{"compound": "wurtzite ZnO", "space_group": "P6_3mc, #186", "system": "complex of a sodium-for-zinc substitution and an aluminum-for-zinc substitution, energetically preferred configuration in each charge state", "method": "DD-r²SCAN", "remark": "not checked against measurements", "lowest principal value of the elastic dipole (positive if it expands the crystal) (charge 0) [eV]": 0.0, "middle principal value of the elastic dipole (positive if it expands the crystal) (charge 0) [eV]": 1.0, "highest principal value of the elastic dipole (positive if it expands the crystal) (charge 0) [eV]": 2.4}
{"compound": "MgO", "space_group": "Fm-3m, #225", "system": "interstitial palladium atom, in the lowest-lying minimum on its diffusion path", "method": "r2SCAN", "remark": "not checked against measurements", "lowest principal value of the elastic dipole (positive if it expands the crystal) (charge +2, Fermi level at the valence band top) [eV]": 13.3, "middle principal value of the elastic dipole (positive if it expands the crystal) (charge +2, Fermi level at the valence band top) [eV]": 40.3, "highest principal value of the elastic dipole (positive if it expands the crystal) (charge +2, Fermi level at the valence band top) [eV]": 44.0}
{"compound": "zinc-blende GaP", "space_group": "F-43m", "system": "Cd on Ga's site next to a vacancy of P, in its lowest form at each charge", "method": "DD-r²SCAN", "remark": "not checked against measurements", "lowest principal value of the elastic dipole (positive if it expands the crystal) (charge -1, Fermi level at the valence band top) [eV]": -12.5, "middle principal value of the elastic dipole (positive if it expands the crystal) (charge -1, Fermi level at the valence band top) [eV]": -8.2, "highest principal value of the elastic dipole (positive if it expands the crystal) (charge -1, Fermi level at the valence band top) [eV]": 0.1}
{"compound": "wurtzite GaN", "system": "complex of a sulfur-for-nitrogen substitution and a manganese-for-gallium substitution, energetically preferred configuration in each charge state", "method": "DD-r²SCAN", "remark": "not checked against measurements", "lowest principal value of the elastic dipole (positive if it expands the crystal) (charge 0) [eV]": 18.3, "middle principal value of the elastic dipole (positive if it expands the crystal) (charge 0) [eV]": 21.0, "highest principal value of the elastic dipole (positive if it expands the crystal) (charge 0) [eV]": 21.5}
{"compound": "zircon (ZrSiO4)", "system": "interstitial indium atom, in the lowest-lying minimum on its diffusion path", "method": "HSE06", "remark": "a rival form or path lies close; not checked against measurements", "lowest principal value of the elastic dipole (positive if it expands the crystal) (charge +3, Fermi level at the valence band top) [eV]": 20.5, "middle principal value of the elastic dipole (positive if it expands the crystal) (charge +3, Fermi level at the valence band top) [eV]": 24.2, "highest principal value of the elastic dipole (positive if it expands the crystal) (charge +3, Fermi level at the valence band top) [eV]": 37.0}
{"compound": "sapphire (Al2O3)", "system": "complex of a zirconium-for-aluminum substitution and a carbon-for-oxygen substitution, energetically preferred configuration in each charge state", "method": "HSE06", "remark": "not checked against measurements", "lowest principal value of the elastic dipole (positive if it expands the crystal) (charge +1, Fermi level at the valence band top) [eV]": 17.7, "middle principal value of the elastic dipole (positive if it expands the crystal) (charge +1, Fermi level at the valence band top) [eV]": 22.5, "highest principal value of the elastic dipole (positive if it expands the crystal) (charge +1, Fermi level at the valence band top) [eV]": 32.8}
{"compound": "quartz (SiO2)", "space_group": "P3_221, #154", "system": "complex of a zirconium-for-silicon substitution and a fluorine-for-oxygen substitution, energetically preferred configuration in each charge state", "method": "r2SCAN", "remark": "not checked against measurements", "lowest principal value of the elastic dipole (positive if it expands the crystal) (charge -1, Fermi level at the valence band top) [eV]": 2.2, "middle principal value of the elastic dipole (positive if it expands the crystal) (charge -1, Fermi level at the valence band top) [eV]": 5.4, "highest principal value of the elastic dipole (positive if it expands the crystal) (charge -1, Fermi level at the valence band top) [eV]": 14.3}
{"compound": "m-ZrO2", "system": "complex of a chlorine-for-oxygen substitution and an aluminum-for-zirconium substitution, energetically preferred configuration in each charge state", "method": "HSEsol", "remark": "the supercell may bias an open shell's anisotropy; unreliable, as a carrier is only weakly bound; not checked against measurements", "lowest principal value of the elastic dipole (positive if it expands the crystal) (charge -1, Fermi level at the valence band top) [eV]": -2.6, "middle principal value of the elastic dipole (positive if it expands the crystal) (charge -1, Fermi level at the valence band top) [eV]": 8.6, "highest principal value of the elastic dipole (positive if it expands the crystal) (charge -1, Fermi level at the valence band top) [eV]": 14.3}
{"compound": "α-quartz GeO2", "system": "complex of a vacant oxygen site and an yttrium-for-germanium substitution, energetically preferred configuration in each charge state", "method": "DD-r²SCAN", "remark": "not checked against measurements", "lowest principal value of the elastic dipole (positive if it expands the crystal) (charge +1, Fermi level at the valence band top) [eV]": -2.3, "middle principal value of the elastic dipole (positive if it expands the crystal) (charge +1, Fermi level at the valence band top) [eV]": -1.1, "highest principal value of the elastic dipole (positive if it expands the crystal) (charge +1, Fermi level at the valence band top) [eV]": 3.2}
{"compound": "wurtzite AlN", "space_group": "P6_3mc, #186", "system": "complex of a hafnium-for-aluminum substitution and a calcium-for-aluminum substitution, energetically preferred configuration in each charge state", "method": "r2SCAN", "remark": "not checked against measurements", "lowest principal value of the elastic dipole (positive if it expands the crystal) (charge 0) [eV]": 19.1, "middle principal value of the elastic dipole (positive if it expands the crystal) (charge 0) [eV]": 30.2, "highest principal value of the elastic dipole (positive if it expands the crystal) (charge 0) [eV]": 30.2}
{"compound": "CaF2", "space_group": "Fm-3m, #225", "system": "complex of a vacant calcium site and a beryllium-for-calcium substitution, in the lowest-lying minimum on its diffusion path", "method": "HSE06", "remark": "not checked against measurements", "lowest principal value of the elastic dipole (positive if it expands the crystal) (charge -2, Fermi level at the valence band top) [eV]": 6.9, "middle principal value of the elastic dipole (positive if it expands the crystal) (charge -2, Fermi level at the valence band top) [eV]": 8.7, "highest principal value of the elastic dipole (positive if it expands the crystal) (charge -2, Fermi level at the valence band top) [eV]": 13.0}
{"compound": "HfO2", "space_group": "Pca2_1, #29", "system": "complex of a scandium-for-hafnium substitution and a magnesium-for-hafnium substitution, energetically preferred configuration in each charge state", "method": "r2SCAN", "remark": "the pair may not be bound; not checked against measurements", "lowest principal value of the elastic dipole (positive if it expands the crystal) (charge -3, Fermi level at the valence band top) [eV]": 0.4, "middle principal value of the elastic dipole (positive if it expands the crystal) (charge -3, Fermi level at the valence band top) [eV]": 8.4, "highest principal value of the elastic dipole (positive if it expands the crystal) (charge -3, Fermi level at the valence band top) [eV]": 10.1}